DFT results

Within DFT-r2SCAN, a Ga atom (bonded to 5 O; 3.73 Å from the defect) at interstitial H (charge -1; as a hydroxyl; nearest metals Zn at 2.4 Å, In at 2.7 Å, In at 3.1 Å, Ga at 3.1 Å and Ga at 3.2 Å) in a-InGaZnO (In:Ga:Zn = 4:1:1) (remark: not checked against measurements; a learned potential made the glass; it may ionize in a larger cell; metals trap two of the electrons, and in HSE06 such forms are almost never as stable as charge +1; includes a lasting rearrangement of the glass; without the cell's charged background, about 0.2 eV higher per unit of positive charge; with the core hole its sign may differ) is found to have an initial-state Ga 1s core-level binding energy shift relative to the Ga average in the defect-free film of -0.21 eV and an initial-state gallium 1s core-electron binding energy minus that of the same atom without the defect of 0.07 eV.
Within DFT-r2SCAN, a Ga atom (bonded to 4 O; 3.70 Å from the defect) at an O vacancy holding two H (charge +2; as one H on metal and a hydroxyl; the missing O was bonded to 4 Zn; nearest metals Zn at 1.8 Å, Zn at 2.1 Å, Zn at 2.7 Å, Zn at 2.9 Å and Ga at 3.5 Å) in a-InGaZnO (In:Ga:Zn = 1:3:6) (remark: not checked against measurements; a learned potential made the glass; without the cell's charged background, about 0.2 eV higher per unit of positive charge; with the core hole its sign may differ) is found to have an initial-state Ga 1s core-level binding energy shift relative to the Ga average in the defect-free film of -0.05 eV and an initial-state gallium 1s core-electron binding energy minus that of the same atom without the defect of -0.01 eV.